Simulation summary

formula  space group  system  method  result
Sr2HfZrO6  P21/c  +2.4% biaxial strain in the (001) plane  r²SCAN  distance from Zr to its farthest first-shell neighbor 2.144 angstrom; (001) out-of-plane strain -1.759 %
Zr3TiN4  No. 47  +1.6% (010) biaxial strain  GGA-PBE  distance from Zr to its farthest first-shell neighbor 2.337 angstrom; (010) out-of-plane strain -0.760 %